DFT results

According to rev-vdW-DF2, MoHCp adsorbed on Mo/Si-terminated tetragonal MoSi2(110) has a shortest adsorbate-to-substrate Mo–Si bond distance of 2.37 angstrom, a shortest bond between an Mo atom of the adsorbate and an Mo atom of the surface of 2.68 angstrom, a shortest adsorbate-to-substrate C–Mo bond distance of 2.61 angstrom, a shortest adsorbate-to-substrate H–Mo bond distance of 1.88 angstrom, a longest Mo–C bond in the adsorbed species of 2.37 angstrom and a longest C–C bond in the adsorbed species of 1.44 angstrom.